First-principles data

* low-density amorphous InGaZnO4 (5.24 g/cm³), O atom (bonded to 2 Ga and 1 Zn; 3.83 Å from the defect) at interstitial H (charge -1; as H on metal; nearest metals Zn at 1.6 Å, Zn at 1.8 Å, Zn at 3.3 Å, Ga at 3.4 Å and Ga at 3.7 Å): r²SCAN (remark: not checked against measurements; a learned potential made the glass; usually not the lowest form at this charge; without the cell's charged background, about 0.2 eV higher per unit of positive charge; with the core hole its sign may differ) initial-state oxygen 1s core-electron binding energy minus its mean value in the film without defects 0.22 eV, ΔE_B(O 1s, initial state) with respect to the same site in the defect-free cell 0.09 eV